DFT results

We ran MN12-L on Ba3SrAg (space group Pm-3m) and found that its electronic density of states near the Fermi level (within about 0.4 eV) is 1.552 states/eV per atom.
When the Hf_{Zr} defect (13-fold site) in Zr4MoIn3 (space group P4/mmm) (1 in 16) is calculated with HSE06 hybrid DFT, the electronic density of states near the Fermi level (within about 0.4 eV) is 0.496 states/eV per atom.
We ran rMS-RPBEl on the Bi_{Ru} defect in RuSn2 (space group I4/mcm) (25% Bi) and found that its electronic density of states near the Fermi level (within about 0.4 eV) is 0.456 states/eV per atom.
When the Cu_{Pt} defect (next to 2 Pt, 4 Si, 4 Ti and 2 Zr) in ZrTiPt2Si2 (space group Pmc21) (1 in 8) is calculated with OFR2, the electronic density of states near the Fermi level (within about 0.4 eV) is 0.428 states/eV per atom.
We ran r2SCAN meta-GGA on the Gd_{Y} defect (14-fold site) in Y6RuIn2 (space group P31m) (1 in 18) and found that its electronic density of states near the Fermi level (within about 0.4 eV) is 0.924 states/eV per atom, its spin polarisation of the electronic states near the Fermi level is 3.30 %, its net μ_spin per cell is 8.447 μB and its largest atomic spin magnetic moment is 7.036 μB.
When the neutral Va_{Pt} defect in Hf2PtSi2 (space group P4/mbm) (40-atom cell) is calculated with r2SCAN+D3(BJ)-ATM, the electronic density of states near the Fermi level (within about 0.4 eV) is 0.348 states/eV per atom.
We ran DFT (PBEsol) on the neutral Va_{Mo} defect in Nb3Mo (space group Fm-3m) (32-atom cell) and found that its electronic density of states near the Fermi level (within about 0.4 eV) is 1.102 states/eV per atom.
We ran DFT-LDA on the neutral Va_{Ru} defect (next to 8 Al, 1 Ni and 5 Ru) in Ru3CoNi2Al6 (space group Amm2) (24-atom cell) and found that its electronic density of states near the Fermi level (within about 0.4 eV) is 0.389 states/eV per atom.
We ran vdW-DF2 on Y3Al4Ge2 (space group P31m) and found that its electronic density of states near the Fermi level (within about 0.4 eV) is 0.431 states/eV per atom.
We ran vdW-DF-cx on Ta2WSe4Te2 (space group P3m1) (remark: doubtful: the cell's symmetry or starting geometry may have kept it from a lower structure) and found that its electronic density of states near the Fermi level (within about 0.4 eV) is 0.593 states/eV per atom.
When the Ge_{Sc} defect (8-fold site) in Sc5Si3 (space group P63/mcm) (1 in 20) is calculated with DFT (PBEsol), the electronic density of states near the Fermi level (within about 0.4 eV) is 0.696 states/eV per atom.
When the Ir_{Co} defect in Mn6CoPt (space group P4/mmm) (1 in 4) is calculated with DFT (PBEsol) (remark: doubtful), the electronic density of states near the Fermi level (within about 0.4 eV) is 0.861 states/eV per atom, the spin polarisation of the electronic states near the Fermi level is -6.47 %, the net μ_spin per cell is 8.998 μB and the largest atomic spin magnetic moment is 2.600 μB.
We ran HISS on a neutral H interstitial in Ta3Nb5As3P5 (space group Cm) (32-atom cell) and found that its electronic density of states near the Fermi level (within about 0.4 eV) is 0.213 states/eV per atom.
When the Sn_{Zn} defect in Mg3PtPd2Zn3 (space group P-62m) (1 in 9) is calculated with r2SCAN meta-GGA, the electronic density of states near the Fermi level (within about 0.4 eV) is 0.336 states/eV per atom.
When the neutral Sn_{Pd} defect in LaPdAuSn2 (space group P4/nmm) (30-atom cell) is calculated with HSE06 hybrid DFT, the electronic density of states near the Fermi level (within about 0.4 eV) is 0.324 states/eV per atom.
We ran AM05 on BaSrPt8B2 (space group P6/mmm) and found that its electronic density of states near the Fermi level (within about 0.4 eV) is 0.525 states/eV per atom.